First-principles data

| crystal | case | method | remark | result |
|---|---|---|---|---|
| Σ5 (430)/(100)[001] asymmetric tilt grain boundary in CsCl-type NiAl | - | r²SCAN + Landauer transport | this method missed its lab check on pure metals' clean boundaries | resistance–area product (RA) 0.951 fΩ m²; mean electron reflection probability for incidence from the (430) grain 50.0 %; mean electron reflection probability for incidence from the (100) grain 47.8 %; G/A (Landauer) 0.5140 ×10¹⁵ S/m² |
| Σ27 (115)[1-10] symmetric tilt grain boundary in fcc Cu | - | r²SCAN + Landauer transport | this method missed its lab check; may depend on the cell's size; the boundary changed form in its last relaxation | resistance–area product (RA) 0.122 fΩ m²; mean electron reflectivity 12.1 %; G/A (Landauer) 0.9935 ×10¹⁵ S/m² |
| Σ5 (110)/(7-10)[001] asymmetric tilt grain boundary in bcc W | - | PBEsol + spin-orbit coupling + Landauer transport | the same calculation in r2SCAN missed its lab check | resistance–area product (RA) 1.74 fΩ m²; mean electron reflection probability for incidence from the (110) grain 55.9 %; mean electron reflection probability for incidence from the (7$\bar{1}$0) grain 59.4 %; G/A (Landauer) 0.3310 ×10¹⁵ S/m² |
| the fcc Cu(111) / about 20 Å of melt-quenched TaN / fcc Cu(111) junction | the lowest in energy of 3 small samples, listed from the bottom up, close-packed rows parallel, the two leads aligned | PBEsol + Landauer transport | the same calculation in r2SCAN missed its lab check on sharp joins of pure metals; a learned potential made the glass | resistance–area product (RA) 6.53 fΩ m²; mean electron reflectivity 87.9 %; G/A (Landauer) 0.1346 ×10¹⁵ S/m² |
| the Al-terminated θ-CuAl2(110) / 4 atomic planes of bcc Mo(110) / Al-terminated θ-CuAl2(110) junction | listed from the bottom up, matched at 5:15:5 surface cells, strained by up to 3.6%, each crystal's close-packed rows turned from the last one's by 2° then 2° | PBEsol + Landauer transport | the same calculation in r2SCAN missed its lab check on sharp joins of pure metals; an idealized interface; may not be converged | resistance–area product (RA) 1.61 fΩ m²; mean electron reflectivity 59.5 %; G/A (Landauer) 0.3688 ×10¹⁵ S/m² |
| 47° ($\bar{3}$ 7 $\bar{6}$)/($\bar{3}$ 1 $\bar{6}$) asymmetric grain boundary in C11b MoSi$_{2}$ | - | r²SCAN + Landauer transport | this method missed its lab check on pure metals' clean boundaries; a lower structure may exist; sensitive to the cell, as the crystal has few channels | resistance–area product (RA) 32.3 fΩ m²; mean electron reflection probability for incidence from the ($\bar{3}$ 7 $\bar{6}$) grain 79.7 %; mean electron reflection probability for incidence from the ($\bar{3}$ 1 $\bar{6}$) grain 81.4 %; G/A (Landauer) 0.02495 ×10¹⁵ S/m² |
| Σ13 (31-40)[0001] symmetric tilt grain boundary in hcp Os | - | PBEsol + spin-orbit coupling + Landauer transport | the same calculation in r2SCAN missed its lab check | resistance–area product (RA) 1.17 fΩ m²; mean electron reflectivity 56.4 %; G/A (Landauer) 0.4799 ×10¹⁵ S/m² |
| Σ27 (115)[1-10] symmetric tilt grain boundary in fluorite NiSi2 | - | LAK + Landauer transport | the same calculation in r2SCAN missed its lab check on pure metals' clean boundaries | resistance–area product (RA) 4.48 fΩ m²; mean electron reflectivity 69.4 %; G/A (Landauer) 0.1550 ×10¹⁵ S/m² |
| interface between bcc Mo(110) and C40-type VSi$_{2}$(0001) | listed bottom to top, common cell with 10:4 surface unit cells, peak strain 0.8%, successive crystals' close-packed directions rotated 4° | LAK + Landauer transport | the same calculation in r2SCAN missed its lab check on sharp joins of pure metals; an idealized interface | resistance–area product (RA) 2.69 fΩ m²; R̄ (incident from bottom Mo) 79.5 %; average reflection probability of electrons arriving from the overlying VSi$_{2}$ 43.1 %; G/A (Landauer) 0.2275 ×10¹⁵ S/m² |
| CsCl-type RuAl(110) on both sides of 7 atomic planes of Ti-terminated rock-salt TiN(111) | layers given from bottom to top, coincidence supercell of 6:10:6 surface cells, strain ≤ 1.6%, close-packed directions rotated by 19° then 19° from one crystal to the next | r²SCAN + Landauer transport | this method missed its lab check on sharp joins of pure metals; an idealized interface | resistance–area product (RA) 3.37 fΩ m²; mean electron reflectivity 82.1 %; G/A (Landauer) 0.2437 ×10¹⁵ S/m² |
| the Σ5 (310)[001] symmetric tilt grain boundary in C11b WSi2 | - | r²SCAN + Landauer transport | this method missed its lab check on pure metals' clean boundaries; sensitive to the cell, as the crystal has few channels | resistance–area product (RA) 8.21 fΩ m²; mean electron reflectivity 51.9 %; G/A (Landauer) 0.06321 ×10¹⁵ S/m² |
| the Li-rich antiphase boundary on (1 0 1) with displacement vector 1/2[1 -1 0] in L12 Al3Li | - | r²SCAN + Landauer transport | this method missed its lab check on pure metals' clean boundaries | resistance–area product (RA) 0.431 fΩ m²; mean electron reflectivity 28.5 %; G/A (Landauer) 0.6611 ×10¹⁵ S/m² |
| Σ = 3 (77$\bar{8}$)_1/($\bar{1}$$\bar{1}$4)_2 asymmetrical [1$\bar{1}$0] tilt boundary in b.c.c. tantalum | - | PBEsol + Landauer transport | the same calculation in r2SCAN missed its lab check | resistance–area product (RA) 0.436 fΩ m²; mean electron reflection probability for incidence from the (77$\bar{8}$) grain 43.2 %; mean electron reflection probability for incidence from the ($\bar{1}$$\bar{1}$4) grain 44.3 %; G/A (Landauer) 1.003 ×10¹⁵ S/m² |
| (11$\bar{2}$5)[1$\bar{1}$00] symmetric tilt grain boundary of hcp Re | - | PBEsol + spin-orbit coupling + Landauer transport | the same calculation in r2SCAN missed its lab check | resistance–area product (RA) 1.36 fΩ m²; mean electron reflectivity 57.7 %; G/A (Landauer) 0.4258 ×10¹⁵ S/m² |
| Σ59 (553)[1-10] symmetric tilt grain boundary in rock-salt ZrN | - | LAK + Landauer transport | the same calculation in r2SCAN missed its lab check on pure metals' clean boundaries | resistance–area product (RA) 1.94 fΩ m²; mean electron reflectivity 69.1 %; G/A (Landauer) 0.3569 ×10¹⁵ S/m² |
| Σ49 (9-14)[11-2] symmetric tilt grain boundary in fcc Rh | - | LAK + Landauer transport | the same calculation in r2SCAN missed its lab check | resistance–area product (RA) 0.405 fΩ m²; mean electron reflectivity 49.0 %; G/A (Landauer) 1.210 ×10¹⁵ S/m² |
| Σ37 (610)[001] symmetric tilt grain boundary in bcc Mo | - | r²SCAN + Landauer transport | this method missed its lab check | resistance–area product (RA) 0.508 fΩ m²; mean electron reflectivity 38.6 %; G/A (Landauer) 0.7590 ×10¹⁵ S/m² |
| Σ51 (117)[1-10] symmetric tilt grain boundary in CsCl-type RuAl | - | r²SCAN + Landauer transport | this method missed its lab check on pure metals' clean boundaries | resistance–area product (RA) 0.678 fΩ m²; mean electron reflectivity 46.6 %; G/A (Landauer) 0.6868 ×10¹⁵ S/m² |
| Rh2Si-terminated MnP-type RhSi(101) / 7.7 O atoms per nm² / Rh2Si-terminated MnP-type RhSi(101) junction | bottom to top, close-packed rows parallel, leads twinned | LAK + Landauer transport | the same calculation in r2SCAN missed its lab check on sharp joins of pure metals; an idealized interface; may not be converged; sensitive to the cell, as the crystal has few channels; a lower structure may exist | resistance–area product (RA) 14.2 fΩ m²; mean electron reflectivity 71.8 %; G/A (Landauer) 0.05051 ×10¹⁵ S/m² |
| rock-salt ZrN(001) barrier layer of 4 atomic planes between fcc Cu(111) leads | stack read upward, surface meshes matched 15:8:15 by count, imposed strain up to 1.7%, close-packed rows and the two electrodes each aligned | PBEsol + Landauer transport | the same calculation in r2SCAN missed its lab check on sharp joins of pure metals; an idealized interface | resistance–area product (RA) 2.93 fΩ m²; mean electron reflectivity 76.6 %; G/A (Landauer) 0.2612 ×10¹⁵ S/m² |
| stack of bottom (110) BCC Mo, 7 monolayers of (0001) HCP Ru and top (110) BCC Mo | layers given from bottom to top, coincidence supercell of 14:15:14 surface cells, strain ≤ 1.8%, close-packed directions rotated by 11° then 11° from one crystal to the next | r²SCAN + Landauer transport | this method missed its lab check on sharp joins of pure metals; an idealized interface | resistance–area product (RA) 1.48 fΩ m²; mean electron reflectivity 63.4 %; G/A (Landauer) 0.4287 ×10¹⁵ S/m² |
| MnP-type NiSi(010) / about 5 Å of melt-quenched TaN / MnP-type NiSi(010) junction | ground state among 3 small samples only, first-named layer at the bottom, close-packed rows parallel across the stack | r²SCAN + Landauer transport | this method missed its lab check on sharp joins of pure metals; a learned potential made the glass; the film has reacted with the leads | resistance–area product (RA) 4.49 fΩ m²; mean electron reflectivity 71.8 %; G/A (Landauer) 0.1598 ×10¹⁵ S/m² |
| junction with 7 monolayers of bcc Ta(110) between two fcc Ir(111) electrodes | stacking sequence from the bottom, 6:5:6 surface-cell match, coherency strain at most 0.9%, relative azimuthal rotation of close-packed rows between neighbours 19° then 19°, twin relationship between the leads | LAK + Landauer transport | the same calculation in r2SCAN missed its lab check on sharp joins of pure metals; an idealized interface | resistance–area product (RA) 1.57 fΩ m²; mean electron reflectivity 74.4 %; G/A (Landauer) 0.4755 ×10¹⁵ S/m² |
| 64° ($\bar{1}$ $\bar{3}$ 5)/($\bar{2}$ 0 1) asymmetric grain boundary in MnP-type NiSi | - | r²SCAN + Landauer transport | this method missed its lab check on pure metals' clean boundaries | resistance–area product (RA) 2.32 fΩ m²; mean electron reflection probability for incidence from the ($\bar{1}$ $\bar{3}$ 5) grain 55.3 %; mean electron reflection probability for incidence from the ($\bar{2}$ 0 1) grain 60.8 %; G/A (Landauer) 0.2506 ×10¹⁵ S/m² |